First-principles data

Rb3ThCl7 [Cm]; r²SCAN+rVV10; hull distance 50 meV atom⁻¹; cohesive energy (E_coh) 4.08 eV/atom; crystal density 3.28 g/cm^3; formation enthalpy with spin-orbit coupling -2.439 eV/atom
Ba2ZrSe2S2 [I4/mmm]; r²SCAN+rVV10 shifted to the HSE06 gap; n(0) 2.63; ion-clamped dielectric constant 6.93; refractive index at 589 nm 3.18; long-wavelength Δn 0.014; birefringence (λ = 589 nm) 0.028; E_onset (direct absorption, α = 1/μm) 2.08 eV